Calculated properties

Within HSE06 ΔSCF on r2SCAN+rVV10 geometries, a C atom (in a molecule with no bond to the surface; bonded to 3 H and C; one of 3 alike) of intact adsorbed (3-aminopropyl)triethoxysilane on trimethylsilylated α-cristobalite SiO$_{2}$(101) (2.4 OSiMe3/nm², 2.4 OH/nm²) (coverage 0.61 per nm²) (remark: not checked against measurements; one of several forms of this termination) is found to have a core-level C 1s binding-energy shift (relative to C bonded to 3 H and C in gaseous APTES) of -0.27 eV.